Computed values

monoclinic CaP$_4$ (space group P2$_1$/c), (010) facet, 12.9 Å thin film; LDA; ionisation energy: 4.51 eV
monoclinic CsPdTe (space group C2/m), (010) facet, 4.6 Å thin film; PBEsol; ionisation energy: 3.35 eV
GaF$_3$, slab model of the (10$\bar{1}$0) surface, ≈7 Å thick, F → Br substitution at the outermost F sites; LDA; ionisation energy: 7.72 eV
PtSSe (space group P-3m1), sheet, 1 layer; r2SCAN+rVV10 (remark: doubtful); ionisation energy: 5.93 eV
YAlO$_3$, slab model of the (010) surface, roughly 11 angstroms thick, using the ordered phase's crystallographic axes, outermost oxygen atoms replaced by sulfur; LDA; ionisation energy: 6.48 eV
rhombohedral Hf$_2$PtNiSi$_2$ (space group R3m), (11$\bar{2}$0) facet, 4.2 Å thin film; LDA; ionisation energy: 4.23 eV
CsBH4, (001) film, about 14 Å thick (on the ordered crystal's own axes), with Cl for the outermost H; PBEsol; ionisation energy: 4.42 eV
Cs2SeCl6 (space group Fm-3m), (110) surface, 14.5 Å film; MS0; ionisation energy: 6.85 eV
Mo4S5Se2Te, sheet; r2SCAN (remark: doubtful); ionisation energy: 5.49 eV
TiCl3 (space group C2/c), sheet, 1 layer; HSE06+D3(BJ) (remark: doubtful: this k-mesh is coarse for a metal); ionisation energy: 6.98 eV
monoclinic Cs$_2$GeSeTe (space group P2$_1$/m), (010) facet, 4.4 Å thin film; HSE06; ionisation energy: 3.21 eV
Sr2ZrSnO6 (space group P21/c), (010) surface, 8.7 Å film; HSE06; ionisation energy: 6.84 eV
tetragonal LiYS$_2$ (space group I4$_1$/amd), (101) facet, 9.7 Å thin film; HISS; ionisation energy: 6.88 eV
orthorhombic-I HfO$_2$, (010) facet, 5.0 Å thin film; HSE06; ionisation energy: 8.22 eV
rhombohedral BaHfS$_3$ (space group R$\bar{3}$c), (10$\bar{1}$0) facet, 8.1 Å thin film; PBEsol; ionisation energy: 6.15 eV
trigonal Sn$_2$PtSe$_6$ (space group P$\bar{3}$1m), atomically thin sheet, layer count 4; r2SCAN+rVV10; ionisation energy: 6.12 eV
alpha-ZrNCl (space group Pmmn), atomically thin sheet, layer count 3; LDA; ionisation energy: 6.74 eV
monoclinic GaAlTe$_3$ (space group Cc), (010) facet, 12.6 Å thin film; PBEsol; ionisation energy: 5.02 eV
orthorhombic Rb$_2$CdO$_2$ (space group Pbcn), (001) facet, 12.6 Å thin film; PBEsol; ionisation energy: 3.02 eV
tetragonal RbNaS (space group P4/nmm), (100) facet, 11.6 Å thin film; sX-LDA; ionisation energy: 4.18 eV
CdSn7O8 (space group Pmm2), sheet, 1 layer; r2SCAN+rVV10 (remark: doubtful); ionisation energy: 5.64 eV
CdO (space group Pm-3n), (111) surface, 7.2 Å film; r2SCAN; ionisation energy: 6.07 eV
trigonal AlSnO$_3$ (space group P$\bar{3}$1m), (10$\bar{1}$0) facet, 8.6 Å thin film; PBEsol; ionisation energy: 7.09 eV
tetragonal AcZn$_2$VN$_4$ (space group I$\bar{4}$2m), (100) facet, 5.3 Å thin film; r2SCAN; ionisation energy: 4.75 eV
Rb$_2$HgGeSe$_4$, slab model of the (001) surface, roughly 14 angstroms thick, using the ordered phase's crystallographic axes, outermost selenium atoms replaced by tellurium; N12 (remark: doubtful: the cells may differ in a second way, such as a distortion that only some of them made, so their differences needn't come from the stated change); ionisation energy: 4.13 eV
monoclinic Si$_5$CGe$_4$ (space group Cm), (010) facet, 3.7 Å thin film; N12-SX (remark: doubtful: this k-mesh is coarse for a metal); ionisation energy: 5.38 eV
monoclinic In$_3$Ga$_2$AsSb$_4$ (space group Cm), (010) facet, 8.9 Å thin film; PBEsol; ionisation energy: 4.64 eV
monoclinic In$_5$P$_3$Sb$_2$ (space group C2), (100) facet, 9.7 Å thin film; r2SCAN; ionisation energy: 4.52 eV
hexagonal KZnSb (space group P$\bar{6}$m2), (11$\bar{2}$0) facet, 4.5 Å thin film; LDA; ionisation energy: 3.40 eV
rhombohedral SrMnF$_6$ (space group R$\bar{3}$m), (11$\bar{2}$0) facet, 10.7 Å thin film; HISS; ionisation energy: 11.83 eV
orthorhombic NaH$_3$O$_2$ (space group Pbca), atomically thin sheet, layer count 2; r2SCAN+D3(BJ)-ATM; ionisation energy: 5.83 eV
rocksalt NaCl, (001) facet, 11.2 Å thin film; PBEsol; ionisation energy: 6.72 eV; vs lab value: NaCl (Fm-3m): ionisation energy 9 eV